tetragonal ordered Hf0.5Ti0.5O2 (I-4m2), +1.5% equibiaxial strain in (110), other strain components zero by CHGNet 0.3.0 (machine-learned potential) => strain energy per atom 6.408 meV atom⁻¹, average in-plane normal stress (+ tensile, − compressive) 5.205 GPa
tetragonal YC2, +2% (100) biaxial strain by MACE-MPA-0 (machine-learned potential) => strain energy per atom 10.30 meV atom⁻¹, average in-plane normal stress (+ tensile, − compressive) 5.639 GPa
trigonal ordered Mg0.375Cd0.625 (P3m1), uniaxial strain ∥ [1-100]: +3%, transverse dimensions constant by PBEsol (remark: doubtful) => strain energy per atom 3.316 meV atom⁻¹
rhombohedral ordered CdSe0.5Te0.5 (R3m), -1% (0001) biaxial strain by Stillinger-Weber (force field) => strain energy per atom 1.828 meV atom⁻¹, average in-plane normal stress (+ tensile, − compressive) -0.979 GPa
trigonal Hf2ZrMoN4 (P3m1), +1% (0001) biaxial strain by PET-OMat-S (machine-learned potential) => strain energy per atom 2.522 meV atom⁻¹, average in-plane normal stress (+ tensile, − compressive) 3.377 GPa
monoclinic CrFeB8 (P2/m), uniaxial strain ∥ [100]: +3%, transverse dimensions constant by MACE-MPA-0 (machine-learned potential) => strain energy per atom 9.860 meV atom⁻¹, tension-positive uniaxial stress 13.94 GPa
orthorhombic WTi3O8 (C222), +3% (010) biaxial strain by PBEsol (remark: doubtful) => strain energy per atom 17.75 meV atom⁻¹
orthorhombic ordered Sn0.75Si0.25O2 (Cmmm), +3% (100) biaxial strain by PBE (remark: doubtful) => strain energy per atom 27.92 meV atom⁻¹